Simulation summary

Q: What does r2SCAN meta-GGA give for TlCuPO4 [C2/c]?
A: The bulk modulus K is 30 GPa.

Q: What does r2SCAN meta-GGA give for CaPdPt$_{2}$O$_{6}$ (calcium palladium platinum oxide) [#65]?
A: The bulk modulus K is 202 GPa.

Task: estimate the r2SCAN meta-GGA result for intermetallic MoPt$_{3}$Zn$_{2}$ [#123].
Answer: bulk modulus K 220 GPa

Q: What does r2SCAN meta-GGA give for HfZr2Ni4Sb4 [I-42m]?
A: The bulk modulus K is 119 GPa.